Task: estimate the PET-MAD-S 1.6 (machine-learned potential) result for Ga₅Sb₄As (I4̄m2, #119).
Answer: enthalpy of formation -0.26 eV per atom

Task: estimate the DFT (PBE) result for CuRu (P3m1, #156) (remark: doubtful: it includes the strain energy of another functional's geometry).
Answer: enthalpy of formation 0.25 eV per atom

Task: estimate the DFT (r2SCAN) result for GaTa₄Te₄Se₄ (F4̄3m, #216).
Answer: enthalpy of formation -0.69 eV per atom

Task: estimate the PET-MAD-S 1.6 (machine-learned potential) result for Al₂PAs (F4̄3m, #216).
Answer: enthalpy of formation -0.67 eV per atom

Task: estimate the MACE-MPA-0 (machine-learned potential) result for AgTe (Pnma).
Answer: enthalpy of formation -0.07 eV per atom

Q: What does DFT-LDA give for KGaCl2Br2 (C2/m) (remark: doubtful: it includes the strain energy of another functional's geometry)?
A: The enthalpy of formation is -1.44 eV per atom.

Q: What does MACE-MPA-0 (machine-learned potential) give for PdPTe (Cm, #8) (remark: doubtful: it relaxed to a cell whose proportions differ from the given one's by over 8%)?
A: The enthalpy of formation is -0.14 eV per atom.

Task: estimate the rev-vdW-DF2 result for AlB5N6 (Pm).
Answer: enthalpy of formation -1.18 eV per atom

Q: What does DFT (PBE) give for ZnAl2Se4 (Ama2)?
A: The enthalpy of formation is -0.81 eV per atom.

Q: What does DFT (PBE) give for Be₃SrO₄ (P6̄2c, #190)?
A: The enthalpy of formation is -2.77 eV per atom.

Q: What does DFT (PBEsol) give for Ti₂SiGeO₈ (Imm2, #44)?
A: The enthalpy of formation is -2.65 eV per atom.

Task: estimate the DFT (r2SCAN) result for In₃As₂Sb (P3m1, #156).
Answer: enthalpy of formation -0.32 eV per atom

Q: What does PET-MAD-S 1.6 (machine-learned potential) give for InGaNAs (R3m)?
A: The enthalpy of formation is -0.22 eV per atom.

Task: estimate the DFT (PBE) result for Mg6LuHf (P-6m2) (remark: doubtful: it includes the strain energy of another functional's geometry).
Answer: enthalpy of formation 0.07 eV per atom

Task: estimate the DFT (PBEsol) result for Na₆PBi (P6̄m2, #187).
Answer: enthalpy of formation -0.33 eV per atom

Q: What does SevenNet-l3i5 (machine-learned potential) give for FeCoNi2B4 (Pm)?
A: The enthalpy of formation is -0.32 eV per atom.

Task: estimate the SCAN result for HfTiSr₂O₆ (P4/mmm, #123) (remark: doubtful: it includes the strain energy of another functional's geometry).
Answer: enthalpy of formation -3.63 eV per atom

Task: estimate the DFT (r2SCAN) result for InGa3N3Sb (Pmm2) (remark: doubtful: it includes the strain energy of another functional's geometry).
Answer: enthalpy of formation -0.20 eV per atom

Task: estimate the DFT (PBEsol) result for Sn₂ZrBaO₇ (Imma, #74).
Answer: enthalpy of formation -2.38 eV per atom

Q: What does PET-MAD-S 1.6 (machine-learned potential) give for In₂CdSe₄ (I4̄m2, #119)?
A: The enthalpy of formation is -0.56 eV per atom.

Q: What does revTPSS give for Li₃Os₄Si₃ (C2/m, #12) (remark: doubtful: it includes the strain energy of another functional's geometry)?
A: The enthalpy of formation is -0.09 eV per atom.

Q: What does DFT (PBEsol) give for CoIr2NiSi4 (Pm) (remark: doubtful: it includes the strain energy of another functional's geometry)?
A: The enthalpy of formation is -0.64 eV per atom.

Q: What does DFT (PBE) give for Ni₃Fe₆ZrHf₂ (R3̄m, #166)?
A: The enthalpy of formation is -0.15 eV per atom.

Task: estimate the SevenNet-l3i5+D3(BJ) (machine-learned potential) result for NaRbHI (P4mm, #99).
Answer: enthalpy of formation -0.85 eV per atom